Simulation summary

1. zirconium arsenide (ZrAs2) (P4/nmm), (110) surface: r²SCAN work function φ 4.58 eV
2. calcium nickel silicide (Ca2NiSi3) (Fddd), (012) surface, non-spin-polarized: r²SCAN work function φ 2.95 eV